Computed values

r2SCAN+rVV10 run on hexagonal La3FeAl3Si2 (10-10) surface (P-62m, #189), t_film = 12.2 Å finished: work function φ = 2.9 eV
GGA-PBEsol run on arsenic dioxide, P substituting for O (site 1 of 3) in a sheet, 1-in-16 replacement (remark: doubtful) finished: ionization potential = 7.1 eV
r2SCAN+D3(BJ) run on monoclinic Sc5Pd4Si6 (C2/m, #12), W substituting for Sc (12-fold site), 1-in-10 replacement finished: ΔE_sub = 3.1 eV
AM05 run on trigonal Cd3HgS2Te2 (P3m1, #156) (remark: doubtful: it includes the strain energy of another functional's geometry) finished: formation enthalpy = -0.4 eV per atom
r²SCAN run on tetragonal Nb6WPt (I4/mmm, #139) finished: average DOS within approximately ±0.4 eV of the Fermi level = 0.751 states/eV per atom
GGA-PBEsol run on triclinic lanthanum pyrosilicate (P1, #1), P substituting for O (site 1 of 14), 1-in-28 replacement finished: total spin moment per cell = 1 μB, highest spin moment of any atom = 0.357 μB
HSE run on TiTa2W8, (001) film, about 14 Å thick (on the ordered crystal's own axes) finished: calculated band gap Eg = 0.0 eV
HSE run on tetragonal BaZnBiSb (100) surface (I4/mmm, #139), t_film = 6.8 Å finished: average DOS within approximately ±0.2 eV of the Fermi level = 0.387 states/eV per atom